Computed values

compound & space group & system & functional & remark & work function φ [eV] \\
\hline
Pd4Ag3 & - & (101) film, about 8 Å thick ({771} on the underlying cubic axes) & r²SCAN & - & 4.56 \\
Ni$_{8}$Co$_{3}$ & C2/m & (100)-oriented surface, 7.5 Å slab & PBEsol & - & 4.79 \\
Zn$_{2}$NbMg & P4/mmm & (110)-oriented surface, 4.1 Å slab & HSE06 & - & 3.50 \\
Ga$_{3}$PtSr & Cmcm & (100)-oriented surface, 9.4 Å slab & rev-vdW-DF2 & - & 4.05 \\
Ti2ZnGe3 & Amm2 & (010) surface, 5.5 Å film & SG4 & doubtful: the cells may differ in a second way, such as a distortion that only some of them made, so their differences needn't come from the stated change & 4.37 \\
Pt$_{2}$TaSi$_{3}$ & - & (010) slab, roughly 9 angstroms thick, using the ordered phase's crystallographic axes, outermost tantalum atoms replaced by titanium & LDA & - & 3.92 \\
Ti2Ni2Al & P4/mbm & (100) surface, 10.1 Å film & HSE12s & - & 3.86 \\
InAu$_{4}$Ca$_{5}$ & P4/mmm & (110)-oriented surface, 10.1 Å slab & r²SCAN & - & 2.91 \\
V5Al3 & I4/mmm & (100) surface, 3.7 Å film & HISS & - & 4.19 \\
NiTa2S6 & - & neutral Ta vacancy in a sheet, 27-atom cell & HSE06 & doubtful & 5.12 \\
MoW$_{4}$Nb$_{3}$ & P4mm & (110)-oriented surface, 11.2 Å slab & PBEsol & - & 4.68 \\
ScS & P6$_{3}$/mmc & (11$\bar{2}$0)-oriented surface, 7.2 Å slab & r²SCAN & - & 2.97 \\
Zn$_{2}$PdNb & P4/mmm & (110)-oriented surface, 8.1 Å slab & rMS-RPBEl & - & 4.23 \\
Co$_{2}$La & P6/mmm & (11$\bar{2}$0)-oriented surface, 3.9 Å slab & HISS & doubtful & 3.20 \\
OsLaGe$_{3}$ & I4mm & (100)-oriented surface, 4.4 Å slab & r²SCAN & - & 4.14 \\
Sr2Bi3 & Pnna & (001) surface, 9.9 Å film & PBEsol & - & 3.21 \\
BaScAu & P4/nmm & (100) surface, 12.0 Å film & rev-vdW-DF2 & - & 2.71 \\
Ga$_{2}$Ni$_{2}$Sr & - & (101) slab, roughly 12 angstroms thick, using the ordered phase's crystallographic axes, outermost gallium atoms replaced by aluminum & HISS+SOC & - & 4.10 \\
LaTi2Ga4 & I4/mmm & (100) surface, 10.3 Å film & r2SCAN+SOC & - & 4.34 \\
Ga$_{4}$Ni$_{2}$CoCa & R$\bar{3}$m & (11$\bar{2}$0)-oriented surface, 6.0 Å slab & r²SCAN & - & 4.23 \\
Pt$_{2}$Co$_{3}$Rh & P$\bar{3}$m1 & (10$\bar{1}$0)-oriented surface, 9.2 Å slab & PBEsol & - & 5.04 \\
InNiPdY & F$\bar{4}$3m & (110)-oriented surface, 7.0 Å slab & N12 & - & 3.31 \\
Pb$_{2}$Lu & I4/mmm & (101)-oriented surface, 14.5 Å slab & HSE06 & - & 3.88 \\
Ta5Co & Cmmm & (010) surface, 6.6 Å film & r2SCAN+rVV10 & - & 4.83 \\
MoZr$_{2}$Mg & P4/mmm & (110)-oriented surface, 7.2 Å slab & LDA & - & 4.42 \\
ScZrZn3 & - & (010) film, about 13 Å thick (on the ordered crystal's own axes) & vdW-DF-cx & - & 3.16 \\
SnFeRuZr & F$\bar{4}$3m & (110)-oriented surface, 8.9 Å slab & BEEF-vdW & - & 4.32 \\
Ru$_{2}$WNbTa$_{2}$ & Cmmm & (100)-oriented surface, 4.4 Å slab & WC & - & 4.13 \\
Ga$_{2}$Co$_{2}$Ge & P$\bar{3}$m1 & (10$\bar{1}$0)-oriented surface, 10.2 Å slab & HSE06 & - & 4.57 \\
FeZn & P4/mmm & (101) surface, 10.5 Å film & r²SCAN & - & 4.74 \\
MgScZr2 & - & (110) film, about 9 Å thick, with Cd for the outermost Mg & vdW-DF2 & - & 3.07 \\
Al$_{4}$Sc$_{5}$La & P4/mmm & (101)-oriented surface, 13.2 Å slab & vdW-DF3-opt2 & - & 3.75 \\